{"compound": "monoclinic zirconia", "space_group": "P2_1/c", "system": "complex formed by interstitial H and interstitial F, defect charge +1, electron spin 1/2, point symmetry ~C1", "method": "HSE06", "total spin population on the F atoms [electrons]": 0.08, "total spin population on the H atoms [electrons]": 0.00, "total spin population on the O atoms [electrons]": 0.95, "total spin population on the Zr atoms [electrons]": -0.03}
{"compound": "gas-phase reaction AsCl2(OMe) → AsCl2 + OMe", "method": "a collision-limit estimate on ωB97M(2)//PBE0-D3(BJ)", "remark": "not checked against measurements", "upper-bound log10 k(p→∞) at 200 °C, with k in s⁻¹": -16.1, "upper-bound log10 k(p→∞) at 300 °C, with k in s⁻¹": -10.0, "upper-bound log10 k(p→∞) at 400 °C, with k in s⁻¹": -5.8}
{"compound": "gas-phase dissociative ionization e⁻ + SeH(OEt) → SeH + OEt⁺ (rearranged) + 2 e⁻", "method": "B2GP-PLYP-D3(BJ)//ωB97X-D3(BJ)", "remark": "not checked against measurements", "thermochemical reaction threshold ΔE(0 K) [eV]": 8.42}
{"compound": "amorphous TiO2 with 4.1×10¹⁴ OH/cm²", "system": "reaction [C4H10O3P]H* + HfCl4 → [C4H10O3P]HfCl3* + HCl at a full inhibitor layer of butylphosphonic acid (bound by BuPO3H2 + OH* → PC4H10O3* + H2O; 3.4 per nm²), less one molecule per cell,, A = 1.46 nm², P = 10 Pa", "method": "transition-state theory on rev-vdW-DF2//r²SCAN+rVV10", "remark": "not checked against measurements; an unconfirmed saddle; one patch of a glass that a learned potential made; the reference layer relaxed to a lower form; the separated products may be too high; with estimated vibrations", "log10(net TOF / s⁻¹) at 150 °C, without competing reactions": 4.1, "log10(net TOF / s⁻¹) at 250 °C, without competing reactions": 4.1, "log10(net TOF / s⁻¹) at 350 °C, without competing reactions": 3.8}
{"compound": "outward diffusive transport of N at the mixed Al–Sc termination of Al3Sc(111)", "system": "1.1 N/nm², subsurface (≤ 2.15 Å deep) → surface, most stable site of each", "method": "r²SCAN+rVV10 on rescaled rev-vdW-DF2 geometries", "remark": "not checked against measurements", "zero-point-exclusive overall barrier height [eV]": 0.48}
{"compound": "water-solvated [Al(OH)3(H2O)2] complex", "system": "trig. bipyramidal, 2S + 1 = 1", "method": "ωB97M-V/SMD//B3LYP-D4 with no outer waters", "WBI of the Al–O(hydroxide) bond": 0.60, "minimum aluminum–water Wiberg bond index": 0.29, "maximum Al–OH₂ Wiberg bond index": 0.30}
{"compound": "CH3C(CH2)CH2 adsorbed on N/Ti-terminated TiN(100)", "method": "rev-vdW-DF2", "net adsorbate charge (Bader partitioning of the electron density) [e]": -0.56, "work function change upon adsorption at one adsorbate per 1.07 nm² [eV]": 0.21, "top harmonic vibrational frequency of the adsorbed species [1/cm]": 3082}
{"compound": "Si (silicon)", "system": "interstitial Hf, q = +2, S = 1, approx. C3v", "method": "r²SCAN on HSE06 geometries", "remark": "the ground state is unsure", "total spin population on the Hf atoms [electrons]": 0.54, "total spin population on the Si atoms [electrons]": 1.46}
{"compound": "CoSi2", "space_group": "Fm-3m", "system": "free-standing 3.1 nm thick (100) film, 23 atomic layers, both faces Si-terminated, 300 K, current along [011]", "method": "RPBE on rescaled r²SCAN geometries", "remark": "not checked against measurements", "ballistic conductance divided by width (Gb/W) [G₀/nm]": 31.1, "specific ballistic conductance Gb/A [×10¹⁵ S/m²]": 0.768, "per-area ballistic conductance ratio (G/A)/(G/A)_bulk": 0.980, "bulk-normalized conductivity (CRTA, same τ as bulk)": 0.851}
{"compound": "gaseous ZnEt(OiPr)", "system": "name: ethyl(isopropoxo)zinc", "method": "ωB97M-V//ωB97X-D3(BJ)", "remark": "not checked against measurements", "first vertical ionization energy [eV]": 9.15, "adiabatic ionization potential [eV]": 8.72}
{"compound": "aqueous Ge–H oxidation of germanium, modeled as a GeH2(GeH3)-H cluster, with peracetic acid as the oxidant", "system": "one-step oxidation pathway at c_etchant = 1 M, model with 3 additional explicit H₂O", "method": "LC-ωPBE-D3(BJ)/SMD//B3LYP-D4", "remark": "this method missed its lab check; the change with temperature is unreliable; B3LYP-D4 and ωB97M-V disagree, so the saddle may be misplaced; ωB97M-V's barriers for Ge and SiGe are far above those from measured etch rates", "decadic logarithm of the Eyring–Polanyi rate per bond in s⁻¹ at 80 °C with etchant at 1 mol dm⁻³": -10.5}
{"compound": "ZrO2 (polar orthorhombic Pca2₁) doped with Mg on 3.12% of the cation sublattice and charge-balanced by vacancies on 1.56% of O sites", "system": "ε = +3% (biaxial), (111) film, Zr31MgO63 SQS supercell, uniform P reversal, spacer and polar layers trading places", "method": "HSE06 on r²SCAN+rVV10 geometries", "remark": "not checked against measurements; the polar phase is strongly distorted", "barrier height for polarization switching [meV per formula unit]": 12.8}
{"compound": "interstitial F at the coincidence interface of Al3Sc(111) with two sheets of graphene", "system": "one solute atom per 0.87 nm², matched at 3:16 surface cells, rotated by 30°, graphene strained by 1.8% and 1.8%", "method": "r²SCAN+rVV10", "remark": "the same calculation in r2SCAN missed its lab check; an idealized interface, with no sites tried inside the graphene", "Rice-Wang ΔW_sep per solute, solute retained on the cleaved Al3Sc surface (< 0 embrittling) [eV]": -0.10, "change in ideal work of separation per unit area on solute segregation, solute remaining on the Al3Sc surface [J/m^2]": -0.02}
{"compound": "cyclo[C(CO)CHCHCHCH] adsorbed on Rh(211)", "method": "rev-vdW-DF2", "remark": "this method missed its lab check on binding energies", "adsorption free energy in the harmonic approximation at 200 °C and 10 Pa [eV]": -2.31, "adsorption free energy in the harmonic approximation at 300 °C and 10 Pa [eV]": -2.00, "adsorption free energy in the harmonic approximation at 400 °C and 10 Pa [eV]": -1.70}
{"compound": "gas-phase reaction CH3C(CH2)CH3 → CH3CCH2 + CH3", "method": "ωB97M-V//PBE0-D3(BJ)", "remark": "not checked against measurements", "ΔH_298K of reaction [kJ/mol]": 416.7}
{"compound": "reaction Ta((CH3)3CN)(N(CH3)2)3* → Ta(CH3C(CH2)(CH3)N)(N(CH3)2)3* + H* on Si-terminated TaSi2(10-12)", "method": "optB88-vdW//rev-vdW-DF2", "remark": "this method puts whole depositions too far uphill", "ΔEr (each adsorbed species calculated separately) [eV]": -0.23}
{"compound": "an O vacancy near the interface of HfO2/SiO2 on Si(001)", "system": "4.5 Å into the amorphous HfO2 from interface 2, the first interface of SiO2 with HfO2, at a site bonded to 3 Hf", "method": "HSE06", "remark": "one site in one model; one charge is only metastable; the glass itself may hold the carrier; a nearby site is lower; a lower state of another sort isn't counted; not converged with the cell's size; a lower structure may be missing; this method missed its lab check", "trap energy ET − EV for the +2/+1 transition, referenced to the Si valence band [eV]": 1.69, "Ec − E(+2/+1), Si [eV]": -0.57, "thermodynamic charge-state transition energy (+2/+1) measured from the valence band top of amorphous SiO2 [eV]": 5.20, "(+2/+1) charge transition level below the CBM of amorphous SiO2 [eV]": 2.28, "thermodynamic charge-state transition energy (+2/+1) measured from the valence band top of amorphous HfO2 [eV]": 4.88, "(+2/+1) charge transition level below the CBM of amorphous HfO2 [eV]": 0.67}
{"compound": "Si dangling bond back-bonded to three C atoms near the Al2O3/4H-SiC(0001) interface", "system": "0.8 Å into the 4H-SiC from interface 1, the Si face, (0001), of 4H-SiC against Al2O3, total charge +1, reaction: Si-H + H on an anion → bare Si + H2", "method": "r²SCAN + transition-state theory with a kT/h prefactor", "remark": "one path at one site in one model; the same calculation in HSE06 missed its lab check", "log10(k_forward [s⁻¹]), ZPE included, at 125 °C": -5.0, "log10(k_forward [s⁻¹]), ZPE included, at 400 °C": 2.5}
{"compound": "Ru(0001)-p(2×2)-O (θ = 1/4, hcp sites)", "system": "C atom (in C9H15Pt; bonded to 3 C and Pt, and to Ru of the surface) of the adsorbed product of the step Pt(MeCp)Me3 → C9H15Pt* + H* (Pt(MeCp)Me3 dissociates at a C-H bond of the ring's methyl), surface coverage 0.99 nm⁻²", "method": "RPBE ΔSCF on r²SCAN+rVV10 geometries", "remark": "not checked against measurements; the product may have lower forms", "core-level C 1s binding-energy shift (relative to C bonded to 3 C and Pt in gaseous Pt(MeCp)Me3, after adding the adsorbate-free surface's work function) [eV]": -0.61}
{"compound": "SiOC(CH3)(CHC(CH3)(O))(a) fragmentation to acac(a) + Si(a) on (111)-oriented molybdenum", "system": "acac: acetylacetonate", "method": "optB88-vdW//rev-vdW-DF2", "remark": "the same calculation in rev-vdW-DF2 missed its lab check; the barrier may be too low, as DFT didn't follow the whole path", "transition-state energy relative to the adsorbed reactant [eV]": 0.44}
{"compound": "the reactant complex of the gas-phase ligand exchange Nb((CH3)3CN)(N(CH3)2)3 + BH3 → NbH((CH3)3CN)(N(CH3)2)2 + BH2N(CH3)2", "system": "singlet", "method": "PW6B95-D3(BJ)//ωB97X-D3(BJ)", "remark": "not checked against measurements", "relative enthalpy at 298 K (vs. separated reactants) [kJ/mol]": -165.4}
{"compound": "amorphous InGaZnO4", "system": "Ga atom (bonded to 4 O; to 5 O without the defect; 2.26 Å from the defect) at an O vacancy (charge +2; the missing O was bonded to 2 Ga and 1 Zn; nearest metals Zn at 1.6 Å, Ga at 2.3 Å, Ga at 2.3 Å, Ga at 2.6 Å and Ga at 3.2 Å)", "method": "HSE06 on r²SCAN geometries", "remark": "such values missed their lab check; a learned potential made the glass", "⁷¹Ga C_Q [MHz]": 25.3}
{"compound": "amorphous HfO2 with 6.7×10¹⁴ OH/cm²", "system": "full inhibitor layer of benzenethiol (bound by PhSH + OH* → C6H5S* + H2O), 1.19 nm² surface unit cell, packing density 4.2 molecules/nm²", "method": "r²SCAN+rVV10", "remark": "one patch of a glass that a learned potential made; the full layer is unfavourable at 200 °C and 100 Pa", "vacuum-aligned highest occupied level of the slab [eV]": -4.76, "conduction band minimum of the slab relative to vacuum [eV]": -1.92}
{"compound": "amorphous Ta2O5 with 4.7×10¹⁴ OH/cm²", "system": "reaction C4H12NOSi* + H2 → C4H13NOSi + H* at a full inhibitor layer of bis(dimethylamino)dimethylsilane (bound by SiMe2(NMe2)2 + H* → SiC4H12N* + C2H7N; 3.1 per nm²), supercell area of 1.27 nm²", "method": "r²SCAN+rVV10", "remark": "this method missed its lab check on layers' densities and losses; an unconfirmed saddle; one patch of a glass that a learned potential made; the slab has a lower form", "activation energy Ea referenced to the adsorbed state [eV]": 1.69, "saddle-point energy relative to the isolated reactants [eV]": 1.66}